When orthorhombic TaTi$_{3}$Si$_{3}$Ge (No. 25) is calculated with PBE, the DOS within ~0.4 eV of E$_{F}$ is 0.593 states/eV per atom.